DFT results

Calculations on a NiMn₄O₅(001) slab (#87) with r2SCAN+U yield an ionization energy of 4.26 eV. With r2SCAN meta-GGA, we obtain for SmAl₄C₃N (#11) (remark: 4f levels left out) a calculated minimum direct band gap of 0.89 eV. Calculations on a CaLaCu₄(100) slab (#12) with r2SCAN meta-GGA yield a work function Φ of 2.59 eV. With G0W0@r2SCAN (with r2SCAN's spin-orbit coupling added), we obtain for TeSe (P3121) a smallest direct bandgap in single-shot GW (G₀W₀) with spin–orbit effects of 0.93 eV and a calculated E_g,dir − E_g (G0W0+SOC) of 0.02 eV. In experiments on GeTe (R3m), the formation enthalpy is -0.169 eV/atom (298 K). With GGA-PBEsol, we obtain for germanium monotelluride (#139) a formation energy per atom of -0.04 eV atom⁻¹. With r2SCAN meta-GGA, we obtain for Cs₂ZrSnTe₄ (#13) an electronic part of the relative permittivity at the r²SCAN level of 10.07. With r2SCAN meta-GGA, we obtain for LuTi8O6 (P2/m) a B_0 of 174 GPa. Calculations on CsHf₂Te₃Se (#11) with r2SCAN+rVV10 yield a modulus of rigidity of 14 GPa and a Young's modulus of 36 GPa. Calculations on an aluminum monotelluride(100) slab (#12) with r2SCAN+rVV10 yield an E_surf of 0.11 J/m². With r2SCAN+U+rVV10, we obtain for Cu₂WO₄ (#122) a formation energy per atom of -1.32 eV atom⁻¹. With the study of adsorption in BEEF-vdW (on RPBE's structures), we obtain for an Ag₄CrSn₃Te₈(011̄2) slab (#166) (slab: large) a Bayesian error estimate σ for the adsorption energy of hydrogen (BEEF-vdW) of 0.10 eV. With r2SCAN meta-GGA, we obtain for a W₂Cr₃Ga(112̄0) slab (#164) an E_surf of 2.74 J/m². With HSE06 hybrid DFT, we obtain for TlSbO₃ (#163) a calculated minimum direct band gap of 3.51 eV and a calculated E_g^SOC of 3.41 eV. Calculations on a Dy₄Mg₇Ge₆(100) slab (#12) with r2SCAN meta-GGA yield a work function Φ of 3.10 eV. Calculations on YCdAsSe (C2/m) with r2SCAN+rVV10 yield a calculated minimum direct band gap of 1.66 eV. Calculations on CuSiTe (#164) with r2SCAN+rVV10 yield a crystal density of 5.27 g/cm³, a formation energy ΔE_cp relative to the most competing phases of 209 meV atom⁻¹, a cohesive energy E_c of 3.70 eV atom⁻¹ and a D(E_F) of 0.29 per eV per atom. Calculations on the (103) surface of Y2AlIrMo2O12 (P21) (on: cation) with r2SCAN meta-GGA yield an energy change upon H₂O adsorption on a metal or metalloid ion of -1.61 eV, an energy change upon NH₃ adsorption on a metal or metalloid ion of -2.11 eV and an E_ads(H₂O) − E_ads(NH₃) on a metal or metalloid ion of 0.50 eV. Calculations on BaSi(BO₃)₂ (#148) with r2SCAN+rVV10 yield a crystal density of 4.31 g/cm³, a formation energy ΔE_cp relative to the most competing phases of 94 meV atom⁻¹ and a cohesive energy E_c of 6.57 eV atom⁻¹. Calculations on a LiSrAs(102) slab (#62) with r2SCAN+rVV10 yield an E_surf of 0.88 J/m². With r2SCAN meta-GGA, we obtain for the (10-11) surface of Pd3Se6S2 (R-3) (slab: large) a H adsorption energy (r2SCAN) of -0.17 eV, an OOH adsorption energy (r2SCAN) of 4.13 eV and a r2SCAN adsorption energy of H relative to that of OOH of -4.30 eV. With r2SCAN+U, we obtain for YFeGe₂O₇ (#12) a crystal density of 4.90 g/cm³ and a formation energy ΔE_cp relative to the most competing phases of 24 meV atom⁻¹. With r2SCAN+rVV10, we obtain for a RhPt₂(110) slab (#71) a work function Φ of 5.56 eV. With r2SCAN+rVV10, we obtain for Ba₂La₂Zn₁₃ (#139) a formation energy per atom of -0.27 eV atom⁻¹. With r2SCAN meta-GGA, we obtain for GdSc₃S₆ (#11) a formation energy per atom of -2.22 eV atom⁻¹.